BeCd<sub>3</sub>S<sub>4</sub> (P-43m, cubic), Te incorporated on the S sublattice (TeS), site fraction 1/16 | HSE06 hybrid DFT | computed largest energy gap near the Fermi level 2.378 eV | computed energy gap between occupied and unoccupied states 2.378 eV